Simulation summary

[RPBE//rev-vdW-DF2] beta-Nb₂N (remark: not checked against measurements): harmonic enthalpy of formation at 298 K (from solid Nb and N2 gas at 1 bar) = -0.812 eV/atom